Computed values

NH2 adsorbed on bare Nb(110), coverage 0.81 per nm², intact | RPBE | shortest bond from adsorbate N to surface Nb: 2.27 Å